DFT results

Within transition-state theory with Eckart tunneling on ωB97M-V//ωB97X-D3(BJ), the gas-phase abstraction Ru(Me-amd)2(CO)2 + H → Ru(CH3NC(CH2)NCH3)(Me-amd)(CO)2 + H2 (Me-amd: N,N'-dimethylacetamidinate) (remark: not checked against measurements) is found to have a log10 per-collision reaction probability (HPL, 100 °C) of -6.9, a log10 per-collision reaction probability (HPL, 200 °C) of -6.1, a log10 per-collision reaction probability (HPL, 300 °C) of -5.5 and a log10 per-collision reaction probability (HPL, 400 °C) of -5.1.

the gas-phase reaction Hf(CH3)2Cp2 + cyclo[NHSiH2NHSiH2] → Hf(NHSiH2NHSiH2(cyclo[CHCHCHCHCH]))(CH3)2Cp (second reactant: a molecular model of a silazane ring of two Si; surface modeled: silicon nitride) was studied in transition-state theory with Eckart tunneling on ωB97M-V//ωB97X-D3(BJ) (remark: not checked against measurements; another of the model's groups binds in the highest saddle, which may lie too low; a structure keeps a stray imaginary mode; part of the path wasn't followed, so the barrier may be higher), where its log10 per-collision reaction probability (HPL, 100 °C) equals -19.8, its log10 per-collision reaction probability (HPL, 200 °C) equals -17.0, its log10 per-collision reaction probability (HPL, 300 °C) equals -15.3 and its log10 per-collision reaction probability (HPL, 400 °C) equals -14.0.

Within transition-state theory on optB88-vdW//r²SCAN+rVV10, the reaction [C4H9S]* + Mo(cht)(CO)3 → [C4H9S]Mo(cht)(CO)2* + CO (Mo(cht)(CO)3 = tricarbonyl(cycloheptatriene)molybdenum) at a full inhibitor layer of butanethiol (bound by BuSH → C4H9S* + ½ H2; 5.6 per nm²) on bare TiN(100) surface (1.78 nm² cell, gas at 10 Pa) (remark: not checked against measurements; from a constrained structure, not a true saddle; the reference layer relaxed to a lower form; with estimated vibrations) is found to have a log10 of the reaction probability at 250 °C of -54.3.

the gas-phase reaction Ru(cyclo[CHCHCHCHN])(EtCp) + Si(NH2)4 → Ru(EtCp)(NH2) + Si(NH2)3(cyclo[NCHCHCHCH]) (second reactant: a molecular model of an amino group; surface modeled: silicon nitride) was studied in transition-state theory with Eckart tunneling on ωB97M-V//ωB97X-D3(BJ) (remark: not checked against measurements; in ωB97M-V at 300 °C it's limited by the products' separation, so only an upper bound), where its log10 per-collision reaction probability (HPL, 100 °C) equals -25.7, its log10 per-collision reaction probability (HPL, 200 °C) equals -19.9, its log10 per-collision reaction probability (HPL, 300 °C) equals -16.2 and its log10 per-collision reaction probability (HPL, 400 °C) equals -14.0.

The reaction N-H* + MoCl5 → N-MoCl4* + HCl at a full inhibitor layer of butanoic acid (bound by nPrCOOH + NH2* → C4H7O2* + NH3; 4.3 per nm²) on amorphous Si3N4 with 4.3 NH2 and 4.3 NH per nm² (1.16 nm² cell, gas at 10 Pa) was studied in transition-state theory on r²SCAN+rVV10 (remark: not checked against measurements; from a constrained structure, not a true saddle; its edge-sharing tetrahedra may be unusually reactive; one patch of a glass that a learned potential made; the slab has a lower form; with estimated vibrations), where its log10 of the reaction probability at 400 °C equals -15.5.

Within transition-state theory with Eckart tunneling on ωB97M-V//ωB97X-D3(BJ), the gas-phase reaction SiH3N(CH3)2 + N2H4 → SiH3NHNH2 + HN(CH3)2 (remark: this method missed its lab check on rates) is found to have a log10 per-collision reaction probability (HPL, 100 °C) of -18.7, a log10 per-collision reaction probability (HPL, 200 °C) of -16.1, a log10 per-collision reaction probability (HPL, 300 °C) of -14.3 and a log10 per-collision reaction probability (HPL, 400 °C) of -13.0.

Within transition-state theory on optB88-vdW//r²SCAN+rVV10, the reaction O-H* + Mo(NtBu)2(NMe2)2 → O-Mo(NtBu)2(NMe2)* + HNMe2 (Mo(NtBu)2(NMe2)2 = bis(tert-butylimido)bis(dimethylamido)molybdenum) on amorphous MoO3 with 4.1 × 10¹⁴ OH/cm² (model of Mo native oxide) (1.46 nm² cell, gas at 10 Pa) (remark: r2SCAN+rVV10 missed its lab check on sticking probabilities; an upper limit; no saddle was found; one patch of a glass that a learned potential made) is found to have a log10 of the reaction probability at 250 °C of 0.0.

the gas-phase reaction Al(CH3CH(CH3)O)(CH3)2 + cyclo[OSiH2OSiH2OSiH2] → Al(OSiH2OSiH2OSiH2CH3)(CH3CH(CH3)O)(CH3) (second reactant: a molecular model of a siloxane ring of three Si; surface modeled: silica) was studied in transition-state theory with Eckart tunneling on ωB97M-V//ωB97X-D3(BJ) (remark: not checked against measurements), where its log10 per-collision reaction probability (HPL, 100 °C) equals -11.6, its log10 per-collision reaction probability (HPL, 200 °C) equals -10.7, its log10 per-collision reaction probability (HPL, 300 °C) equals -10.1 and its log10 per-collision reaction probability (HPL, 400 °C) equals -9.6.

the formation of MoH(O)(OH)Br2 from MoO2Br2 and H2 via gas-phase addition was studied in transition-state theory with Eckart tunneling on ωB97M-V//ωB97X-D3(BJ) (remark: not checked against measurements; may be far slower at low pressure), where its log10 per-collision reaction probability (HPL, 100 °C) equals -26.6, its log10 per-collision reaction probability (HPL, 200 °C) equals -22.0, its log10 per-collision reaction probability (HPL, 300 °C) equals -18.9 and its log10 per-collision reaction probability (HPL, 400 °C) equals -16.6.

Within transition-state theory with Eckart tunneling on ωB97M-V//ωB97X-D3(BJ), the gas-phase reaction BCl3 + N2H4 → BCl2NHNH2 + HCl (remark: this method missed its lab check on rates) is found to have a log10 per-collision reaction probability (HPL, 100 °C) of -5.2, a log10 per-collision reaction probability (HPL, 200 °C) of -5.0, a log10 per-collision reaction probability (HPL, 300 °C) of -4.9 and a log10 per-collision reaction probability (HPL, 400 °C) of -4.9.

Within transition-state theory with Eckart tunneling on ωB97M-V//ωB97X-D3(BJ), the gas-phase abstraction Ir(acac)(CO)2 + OH → Ir(CH3C(O)CHC(CH2)O)(CO)2 + H2O (acac: acetylacetonate) (remark: not checked against measurements) is found to have a log10 per-collision reaction probability (HPL, 100 °C) of -3.9, a log10 per-collision reaction probability (HPL, 200 °C) of -3.8, a log10 per-collision reaction probability (HPL, 300 °C) of -3.8 and a log10 per-collision reaction probability (HPL, 400 °C) of -3.7.

the gas-phase abstraction Si(CH3)3(N(CH3)2) + CH3 → Si(CH3)3(N(CH2)(CH3)) + CH4 was studied in transition-state theory with Eckart tunneling on ωB97M-V//ωB97X-D3(BJ), where its log10 per-collision reaction probability (HPL, 100 °C) equals -8.0, its log10 per-collision reaction probability (HPL, 200 °C) equals -7.2, its log10 per-collision reaction probability (HPL, 300 °C) equals -6.6 and its log10 per-collision reaction probability (HPL, 400 °C) equals -6.2.

The reaction [C5H7O2]* + Mo(C6H6)2 → [C5H7O2]Mo(C6H6)* + C6H6 at a full inhibitor layer of acetylacetone (enol) (bound by Hacac + OH* → C5H7O2* + H2O; 3.6 per nm²), less one molecule per cell, on amorphous Al2O3 with 7.2 OH per nm² (1.11 nm² cell, gas at 10 Pa) was studied in transition-state theory on rev-vdW-DF2//r²SCAN+rVV10 (remark: not checked against measurements; a lower path may exist; a structure isn't fully relaxed; an unconfirmed saddle; one patch of a glass that a learned potential made; the slab has a lower form; with estimated vibrations), where its log10 of the reaction probability at 250 °C equals -21.5.

The reaction [C4H9S]* + MoCl5 → Cl* + [C4H9S]MoCl4 at a full inhibitor layer of butanethiol (bound by BuSH + OH* → C4H9S* + H2O; 3.1 per nm²) on a-Ta2O5 (4.7 OH/nm²) (1.27 nm² cell, gas at 10 Pa) was studied in transition-state theory on r²SCAN+rVV10 (remark: not checked against measurements; a higher saddle may lie on the way; from a constrained structure, not a true saddle; one patch of a glass that a learned potential made; other bonds change too; the products lie above the transition state; the slab has a lower form; with estimated vibrations), where its log10 of the reaction probability at 400 °C equals 0.0.

the gas-phase ligand exchange MoH2Cp2 + AlI3 → MoHCp2I + AlHI2 was studied in transition-state theory with Eckart tunneling on ωB97M-V//ωB97X-D3(BJ) (remark: not checked against measurements; the pair may be trapped as a complex), where its log10 per-collision reaction probability (HPL, 100 °C) equals -9.0, its log10 per-collision reaction probability (HPL, 200 °C) equals -8.5, its log10 per-collision reaction probability (HPL, 300 °C) equals -8.2 and its log10 per-collision reaction probability (HPL, 400 °C) equals -8.0.

The reaction Ru(chd)(CO)3 → C9H7O3Ru* + H* (by C-H scission; Ru(chd)(CO)3 = tricarbonyl(1,3-cyclohexadiene)ruthenium) on bare Pt(111) (1.07 nm² cell, gas at 10 Pa) was studied in transition-state theory on rev-vdW-DF2//r²SCAN+rVV10 (remark: this method missed its lab check on sticking probabilities; its electronic state is in doubt; with estimated vibrations), where its log10 of the reaction probability at 250 °C equals 0.0.

Within transition-state theory on optB88-vdW//r²SCAN+rVV10, the reaction TaCl5 → TaCl2* + Cl* + Cl* + Cl* (in which further bonds part too) on clean (110) surface of molybdenum (1.12 nm² cell, gas at 10 Pa) (remark: r2SCAN+rVV10 missed its lab check on sticking probabilities; a higher saddle may lie on the way; an upper limit; no saddle was found) is found to have a log10 of the reaction probability at 250 °C of 0.0.

Within transition-state theory with Eckart tunneling on ωB97M-V//ωB97X-D3(BJ), the gas-phase silylation reaction Ti(N(CH3)2)4 + Si2H6 → Ti(N(CH3)2)3(SiH3) + SiH3N(CH3)2 (remark: not checked against measurements; part of the path wasn't followed, so the barrier may be higher) is found to have a log10 per-collision reaction probability (HPL, 100 °C) of -19.5, a log10 per-collision reaction probability (HPL, 200 °C) of -16.9, a log10 per-collision reaction probability (HPL, 300 °C) of -15.2 and a log10 per-collision reaction probability (HPL, 400 °C) of -13.9.

Within transition-state theory with Eckart tunneling on ωB97M-V//ωB97X-D3(BJ), WF6 + SiH2I2 → WF5I + SiH2FI (gas-phase ligand exchange) (remark: not checked against measurements) is found to have a log10 per-collision reaction probability (HPL, 100 °C) of -23.2, a log10 per-collision reaction probability (HPL, 200 °C) of -19.5, a log10 per-collision reaction probability (HPL, 300 °C) of -17.0 and a log10 per-collision reaction probability (HPL, 400 °C) of -15.3.

the gas-phase reaction Hf(CH3O)3Cp + Si(OH)2(OSiH3)2 → Hf(OSi(OH)(OSiH3)2)(CH3O)2Cp + CH3OH (second reactant: a molecular model of a geminal silanol; surface modeled: silica) was studied in transition-state theory with Eckart tunneling on ωB97M-V//ωB97X-D3(BJ) (remark: not checked against measurements; overstated, as the saddle lies below the reactants), where its log10 per-collision reaction probability (HPL, 100 °C) equals -2.5, its log10 per-collision reaction probability (HPL, 200 °C) equals -3.9, its log10 per-collision reaction probability (HPL, 300 °C) equals -4.8 and its log10 per-collision reaction probability (HPL, 400 °C) equals -5.4.

Within transition-state theory with Eckart tunneling on ωB97M-V//ωB97X-D3(BJ), the gas-phase reaction NH3 + Si(OH)3(Si(OH)3) → SiH(OH)3 + Si(OH)3(NH2) (second reactant: a molecular model of an oxygen vacancy, which is an Si-Si bond; surface modeled: silica) (remark: not checked against measurements; another of the model's groups binds in the highest saddle, which may lie too low; one step's saddle wasn't found in DFT) is found to have a log10 per-collision reaction probability (HPL, 100 °C) of -16.3, a log10 per-collision reaction probability (HPL, 200 °C) of -14.0, a log10 per-collision reaction probability (HPL, 300 °C) of -12.5 and a log10 per-collision reaction probability (HPL, 400 °C) of -11.4.

the gas-phase protolysis RuCp2 + HCOOH → Ru(HCOO)Cp + CpH was studied in transition-state theory with Eckart tunneling on ωB97M-V//ωB97X-D3(BJ) (remark: this method missed its lab check on rates), where its log10 per-collision reaction probability (HPL, 100 °C) equals -31.1, its log10 per-collision reaction probability (HPL, 200 °C) equals -25.4, its log10 per-collision reaction probability (HPL, 300 °C) equals -21.7 and its log10 per-collision reaction probability (HPL, 400 °C) equals -19.1.

Within transition-state theory with Eckart tunneling on ωB97M-V//ωB97X-D3(BJ), the gas-phase reaction WF6 + Si(NH2)4 → W(NH2)F5 + SiF(NH2)3 (second reactant: a molecular model of an amino group; surface modeled: silicon nitride) (remark: not checked against measurements; part of the path wasn't followed, so the barrier may be higher) is found to have a log10 per-collision reaction probability (HPL, 100 °C) of -10.4, a log10 per-collision reaction probability (HPL, 200 °C) of -9.5, a log10 per-collision reaction probability (HPL, 300 °C) of -8.9 and a log10 per-collision reaction probability (HPL, 400 °C) of -8.5.

the gas-phase reaction Si(CH3)3(NHSi(CH3)3) + SiCl(OSiH3)3 → SiCl(CH3)3 + Si(CH3)3(NHSi(OSiH3)3) (second reactant: a molecular model of a chloride; surface modeled: silica) was studied in transition-state theory with Eckart tunneling on ωB97M-V//ωB97X-D3(BJ) (remark: not checked against measurements; part of the path wasn't followed, so the barrier may be higher), where its log10 per-collision reaction probability (HPL, 100 °C) equals -20.4, its log10 per-collision reaction probability (HPL, 200 °C) equals -18.2, its log10 per-collision reaction probability (HPL, 300 °C) equals -16.6 and its log10 per-collision reaction probability (HPL, 400 °C) equals -15.5.